When PbSc$_{3}$C in Pm$\bar{3}$m is calculated with r2SCAN, with independent particles, the extinction coefficient k of the film at 193 nm is 1.92 and the film refractive index at 193 nm is 1.41.
We ran r2SCAN+rVV10, with independent particles on fcc Pr in Fm-3m and found that its extinction coefficient k of the film at 193 nm is 1.28 and its film refractive index at 193 nm is 0.40.
When Mg$_{8}$Dy$_{3}$ in R$\bar{3}$m is calculated with r2SCAN, with independent particles, the extinction coefficient k of the film at 193 nm is 1.77 and the film refractive index at 193 nm is 0.47.
When NdGa3(BO3)4 in R32 is calculated with r2SCAN with the gap of HSE06, with independent particles, the extinction coefficient k of the film at 193 nm is 0.00 and the film refractive index at 193 nm is 2.04.
When garnet-type calcium scandium germanate is calculated with r2SCAN with the gap of HSE06, with independent particles, the extinction coefficient k of the film at 193 nm is 0.09 and the film refractive index at 193 nm is 2.23.
When BaAl3Si in I4mm is calculated with r2SCAN+rVV10, with independent particles, the extinction coefficient k of the film at 193 nm is 2.03, the film refractive index at 193 nm is 0.61 and the film thickness required to reach an optical density of 3 at 193 nm is 57 nm.
We ran r2SCAN, with independent particles on Ca3AuSn3 in C2/m and found that its extinction coefficient k of the film at 193 nm is 1.90, its film refractive index at 193 nm is 1.15 and its film thickness required to reach an optical density of 3 at 193 nm is 59 nm.
We ran r2SCAN, with independent particles on MgTb$_{2}$Ge$_{3}$ in Pnma and found that its extinction coefficient k of the film at 193 nm is 2.26 and its film refractive index at 193 nm is 1.28.
We ran r2SCAN+rVV10 with the gap of HSE06, with independent particles on rhombohedral dibismuth triselenide in R$\bar{3}$m and found that its extinction coefficient k of the film at 193 nm is 1.49 and its film refractive index at 193 nm is 0.77.
We ran r2SCAN with the gap of HSE06, with independent particles on PbTl$_{2}$O$_{4}$ in Pnma and found that its extinction coefficient k of the film at 193 nm is 1.50 and its film refractive index at 193 nm is 2.20.
When AlScY in Cmcm is calculated with r2SCAN, with independent particles, the extinction coefficient k of the film at 193 nm is 1.80, the film refractive index at 193 nm is 1.32 and the film thickness required to reach an optical density of 3 at 193 nm is 61 nm.
We ran r2SCAN, with independent particles on Fe$_{8}$Si in C2/m and found that its extinction coefficient k of the film at 193 nm is 1.59, its film refractive index at 193 nm is 1.46 and its film thickness required to reach an optical density of 3 at 193 nm is 69 nm.
We ran r2SCAN, with independent particles on PdWTi$_{2}$ in Fm$\bar{3}$m and found that its extinction coefficient k of the film at 193 nm is 2.34, its film refractive index at 193 nm is 1.22 and its film thickness required to reach an optical density of 3 at 193 nm is 47 nm.
We ran r2SCAN, with independent particles on Al$_{8}$Mn$_{4}$Lu in I4/mmm and found that its extinction coefficient k of the film at 193 nm is 2.58, its film refractive index at 193 nm is 1.33 and its film thickness required to reach an optical density of 3 at 193 nm is 42 nm.
We ran r2SCAN, with independent particles on cobalt metal (Co) in P4$_{1}$32 and found that its extinction coefficient k of the film at 193 nm is 1.38 and its film refractive index at 193 nm is 1.22.
When Rh$_{5}$MgSc$_{2}$B$_{2}$ in P4/mbm is calculated with r2SCAN, with independent particles, the extinction coefficient k of the film at 193 nm is 2.04 and the film refractive index at 193 nm is 1.42.
We ran r2SCAN with the gap of HSE06, with independent particles on half-Heusler TiPtSn in F-43m and found that its extinction coefficient k of the film at 193 nm is 2.55 and its film refractive index at 193 nm is 2.29.
We ran r2SCAN+rVV10, with independent particles on Bi$_{2}$SnMg in I$\bar{4}$2d and found that its extinction coefficient k of the film at 193 nm is 1.98, its film refractive index at 193 nm is 0.84 and its film thickness required to reach an optical density of 3 at 193 nm is 58 nm.
We ran r2SCAN with the gap of HSE06, with independent particles on Er$_{2}$K$_{2}$B$_{2}$SeO$_{10}$ in P2$_{1}$/c and found that its extinction coefficient k of the film at 193 nm is 0.12 and its film refractive index at 193 nm is 1.87.
When chalcopyrite-type zinc germanium diphosphide is calculated with r2SCAN+rVV10 with the gap of HSE06, with independent particles, the extinction coefficient k of the film at 193 nm is 2.92 and the film refractive index at 193 nm is 2.03.
We ran r2SCAN, with independent particles on TlMgSm in P$\bar{6}$2m and found that its extinction coefficient k of the film at 193 nm is 1.99 and its film refractive index at 193 nm is 0.74.
We ran r2SCAN, with independent particles on rock-salt HgSe in Fm-3m and found that its extinction coefficient k of the film at 193 nm is 1.34 and its film refractive index at 193 nm is 1.21.
We ran r2SCAN+U with the gap of HSE06, with independent particles on CuV2O6 in P-1 and found that its extinction coefficient k of the film at 193 nm is 1.21 and its film refractive index at 193 nm is 2.42.
When InZr$_{3}$C$_{2}$ MAX phase is calculated with r2SCAN, with independent particles, the extinction coefficient k of the film at 193 nm is 1.88, the film refractive index at 193 nm is 1.81 and the film thickness required to reach an optical density of 3 at 193 nm is 57 nm.